Simulation summary

crystal  symmetry  system  method  result
Cu3BaP3  Pm-3n  -  r²SCAN  mean Bader basin volume (Ba) 25.7 Å³; mean Bader basin volume (Cu) 13.9 Å³; mean Bader basin volume (P) 21.5 Å³
Pa(SeO3)2F  C2/c  -  r²SCAN  electrons per atom (filled shells, O 2p) 4.7; band centre from the valence band top (filled shells, O 2p) -2.44 eV; electrons per atom (filled shells, F 2p) 5.4; band centre from the valence band top (filled shells, F 2p) -2.89 eV
Zn2Tl2RbF7  I4/mmm  -  r²SCAN  distance to the next valence band 0.00 eV
NiN6H12O4  C2/m  -  r2SCAN+U+rVV10  electron mass (at 5° from a) 2.9 m_e; electron mass (at 5° from the normal to the ab plane) 12 m_e; electron mass (along b) 16 m_e
Pa2BaSe5  I4/mcm  -  r2SCAN+rVV10  resistivity times mean free path along worst axis 276 ×10⁻¹⁶ Ω m²; spin polarisation of current 100 %
Ga4Ag2Zr3  C2/m  -  r²SCAN  mean Bader basin volume (Zr) 15.8 Å³; mean Bader basin volume (Ag) 20.4 Å³; mean Bader basin volume (Ga) 18.6 Å³
Sn3SbTe4  I4/mmm  antimony-121 Mössbauer spectra  r2SCAN+rVV10  isomer shift against InSb (Sb) -4.87 mm/s
Li2PaIrO6  R-3  -  HSE  theoretical least direct gap 1.46 eV
PdNb2O6  C2/c  -  r²SCAN  electrons per atom (filled shells, Pd 4d) 8.5; band centre from the valence band top (filled shells, Pd 4d) -1.78 eV; electrons per atom (filled shells, Nb 4d) 2.5; band centre from the valence band top (filled shells, Nb 4d) -4.89 eV; electrons per atom (filled shells, O 2p) 4.8; band centre from the valence band top (filled shells, O 2p) -3.84 eV
PdNi8Ca3  R-3m  -  r²SCAN  shear modulus 51.3 GPa; Young's modulus 134 GPa; Poisson ratio 0.31; density 6.57 g/cm³; hydrostatic bulk modulus 115 GPa; universal anisotropy index 0.25
InZn2Ba4  R-3m  -  r²SCAN  net magnetic moment 0.1 μB/atom
ZnMgLaGe2  I-4m2  -  r²SCAN  colour CIELAB (L*) 79; colour CIELAB (a*) 0.00; colour CIELAB (b*) 5; colour CIELAB (C*) 5
SnNb2C  C2/m  -  r²SCAN  formation energy -0.4 eV/atom
Mn9Te8  P1  -  r2SCAN+rVV10  energy above hull 120 meV/atom; cohesive energy 3.43 eV/atom; density 6.01 g/cm³; formation energy with spin-orbit coupling -0.406 eV/atom
AlGaHf4N2  P-6m2  -  r²SCAN  bulk modulus 169 GPa
Pt4MgCa2Si3  P-4m2  -  r²SCAN  permittivity at 633 nm (ε1) -8.9; permittivity at 633 nm (ε2) 12
YO4N  Aem2  -  r2SCAN+rVV10  electrons per atom (filled shells, Y 4d) 1.2; band centre from the valence band top (filled shells, Y 4d) -2.52 eV; electrons per atom (filled shells, N 2p) 1.8; band centre from the valence band top (filled shells, N 2p) -8.11 eV; electrons per atom (filled shells, O 2p) 4.6; band centre from the valence band top (filled shells, O 2p) -2.79 eV
ZrSc2YSb2  I4mm  -  r²SCAN  absorption of a small sphere in water (400 to 700 nm) 15 μm²/μm³; absorption of a small sphere in water (700 to 1350 nm) 6.7 μm²/μm³
In8CoTm2  P4/mmm  -  r²SCAN  nearest neighbours (Co–In) 2.69 Å; nearest neighbours (In–In) 2.87 Å; nearest neighbours (Tm–In) 3.19 Å
MnSr2Sb2  Pnma  -  r2SCAN+rVV10  theoretical band gap 1.0 eV
Cu2Rb3CsAs2  Pm  -  r2SCAN+rVV10  bulk modulus 22 GPa
Nb10Ge7  P-31m  -  r²SCAN  plasma frequency 2.72 eV; rms Fermi velocity 2.88 ×10⁵ m/s; resistivity times mean free path 21.1 ×10⁻¹⁶ Ω m²; lowest plasma frequency 2.63 eV; highest plasma frequency 2.77 eV; resistivity times mean free path along best axis 20.1 ×10⁻¹⁶ Ω m²
C4H5O2N3  P21  -  r2SCAN+rVV10  electrons per atom (filled shells, C 2p) 2.4; band centre from the valence band top (filled shells, C 2p) -5.56 eV; electrons per atom (filled shells, H 1s) 0.5; band centre from the valence band top (filled shells, H 1s) -7.91 eV; electrons per atom (filled shells, O 2p) 4.7; band centre from the valence band top (filled shells, O 2p) -2.87 eV
KRaVS4  P21/m  -  r2SCAN+rVV10  theoretical least direct gap with spin-orbit coupling 1.86 eV
MnZr6Se2  P-62m  -  r²SCAN  volume 20 Å³/atom
Gd5O10Te2Br3  C2/m  -  r²SCAN  volume 18 Å³/atom
SnGaMg5  P4/mmm  -  r²SCAN  electrons per atom (filled shells, Ga 4s) 1.6; band centre from the Fermi level (filled shells, Ga 4s) -6.88 eV; electrons per atom (filled shells, Ga 4p) 4.1; band centre from the Fermi level (filled shells, Ga 4p) -2.58 eV; electrons per atom (filled shells, Sn 5s) 1.8; band centre from the Fermi level (filled shells, Sn 5s) -7.92 eV
RhCuAg  P4/nmm  -  r²SCAN  mean Bader basin volume (Rh) 14.6 Å³; mean Bader basin volume (Cu) 11.7 Å³; mean Bader basin volume (Ag) 16.3 Å³
AuLa3Si3  Imm2  -  r²SCAN  elastic constant (C44) 37.8 GPa; elastic constant (C55) 36.5 GPa; elastic constant (C66) 58.2 GPa
FeNi3Pt4  I4/mmm  -  r²SCAN  states at the Fermi level 0.87 per eV per atom
TiI4O12  P-1  -  HSE  theoretical least direct gap 3.86 eV; theoretical band gap with spin-orbit coupling 3.75 eV; theoretical least direct gap with spin-orbit coupling 3.83 eV
SnIn4Au3Ba2  P-4m2  -  r²SCAN  theoretical band gap with spin-orbit coupling 0.00 eV